First-principles data

Compound	Space group	System	Functional	Remark	Result
PtNi5(110) surface	P4/mmm	film 3.6 angstroms in thickness	HSE	doubtful: the run may have ended in a false, metastable or unconverged electronic or spin state	density of states within about 0.2 eV of the Fermi level 0.289 states/eV per atom; spin polarisation near the Fermi level 13.94 %; largest spin moment on one atom 1.304 μB
Rh3Ga	Pm-3m	(111) surface, 10.9 Å film	HSE12s	-	density of states within about 0.2 eV of the Fermi level 0.588 states/eV per atom
Nb4Ir5Zn(101) surface	P4/mmm	film 8.5 angstroms in thickness	r²SCAN	-	density of states within about 0.2 eV of the Fermi level 0.856 states/eV per atom
NiCuIn4(101) surface	P4/mmm	film 7.1 angstroms in thickness	r²SCAN	-	density of states within about 0.2 eV of the Fermi level 0.497 states/eV per atom
Ca2LaCu4Ga2(001) surface	C2/m	film 16.1 angstroms in thickness	GGA-PBEsol	doubtful	density of states within about 0.2 eV of the Fermi level 0.714 states/eV per atom
Sn5As4P(110) surface	I4/mmm	film 11.3 angstroms in thickness	BEEF-vdW	-	density of states within about 0.2 eV of the Fermi level 0.405 states/eV per atom
CaMg2Cu4(100) surface	I4/mmm	film 13.1 angstroms in thickness	r2SCAN+rVV10	-	density of states within about 0.2 eV of the Fermi level 0.410 states/eV per atom
TiPt2Zn2(100) surface	C2/m	film 9.2 angstroms in thickness	r²SCAN	-	density of states within about 0.2 eV of the Fermi level 0.658 states/eV per atom